{"compound": "a-Si0.53C0.3H0.1N0.07 (mass density 2.502 g cm⁻³)", "method": "r2SCAN+rVV10", "remark": "a learned potential made the glass", "harmonic phonon specific heat at 500 K [J/(g K)]": 1.01, "harmonic phonon specific heat at 600 K [J/(g K)]": 1.08}